DFT results

According to r2SCAN+rVV10, Cs2KBP2 (C2/m) (at 300 K) has a four-phonon percentage of the total scattering rate of heat-carrying phonons of 13 and a wave-like tunneling share of κ_L in percent of 23.
According to r²SCAN, MgCN₂ (#194) (calculated at 600 K) has a four-phonon percentage of the total scattering rate of heat-carrying phonons of 24 and a wave-like tunneling share of κ_L in percent of 6.
At the r²SCAN level, NaCuC2 (P4/mmm) (at 300 K) shows a four-phonon percentage of the total scattering rate of heat-carrying phonons of 10 and a wave-like tunneling share of κ_L in percent of 1.
According to r²SCAN, KPO₃NH₃ (#14) (calculated at 300 K) has a four-phonon percentage of the total scattering rate of heat-carrying phonons of 10 and a wave-like tunneling share of κ_L in percent of 21.
According to r²SCAN, Cs₃(B₁₂H₁₂)Br (#166) (calculated at 300 K) has a four-phonon percentage of the total scattering rate of heat-carrying phonons of 12 and a wave-like tunneling share of κ_L in percent of 14.
At the r²SCAN level, Na₂HPO₃ (#14) (calculated at 300 K) shows a four-phonon percentage of the total scattering rate of heat-carrying phonons of 16 and a wave-like tunneling share of κ_L in percent of 21.
According to r²SCAN, Ca₄LuO(BO₃)₃ (#8) (calculated at 300 K) has a four-phonon percentage of the total scattering rate of heat-carrying phonons of 22 and a wave-like tunneling share of κ_L in percent of 26.
At the r2SCAN+U level, beta-MnO₂ (#136) (calculated at 300 K) shows a four-phonon percentage of the total scattering rate of heat-carrying phonons of 4.
According to r2SCAN+U, Sr2Co(BO3)2 (C2/m) (at 600 K) has a four-phonon percentage of the total scattering rate of heat-carrying phonons of 15.
At the r²SCAN level, Sn3W(PO4)6 (R3) (at 300 K) shows a four-phonon percentage of the total scattering rate of heat-carrying phonons of 14 and a wave-like tunneling share of κ_L in percent of 34.
At the r²SCAN level, bütschliite K₂Ca(CO₃)₂ (calculated at 300 K) shows a four-phonon percentage of the total scattering rate of heat-carrying phonons of 18 and a wave-like tunneling share of κ_L in percent of 15.
According to r²SCAN, Cs3(B12H12)I (R-3m) (at 300 K) has a four-phonon percentage of the total scattering rate of heat-carrying phonons of 24 and a wave-like tunneling share of κ_L in percent of 39.
At the r²SCAN level, Rb₂MgFeH₆ (#164) (calculated at 300 K) shows a four-phonon percentage of the total scattering rate of heat-carrying phonons of 8 and a wave-like tunneling share of κ_L in percent of 1.
According to r²SCAN, Yb₂RuH₆ (#225) (calculated at 300 K) has a four-phonon percentage of the total scattering rate of heat-carrying phonons of 24 and a wave-like tunneling share of κ_L in percent of 3.
At the r2SCAN+U level, MgCoP4O12 (C2/c) (at 600 K) shows a four-phonon percentage of the total scattering rate of heat-carrying phonons of 29 and a wave-like tunneling share of κ_L in percent of 41.
At the r²SCAN level, Sm(OH)₂Cl (#62) (calculated at 300 K) shows a four-phonon percentage of the total scattering rate of heat-carrying phonons of 8 and a wave-like tunneling share of κ_L in percent of 5.